{"formula": "PbSnTe₂", "sg": "R-3m", "case": "neutral v_Pb center, Pb-rich regime", "xc": "r2SCAN+rVV10", "formation energy before relaxation [eV]": 1.33, "change in net magnetic moment [μ_B]": 0.0}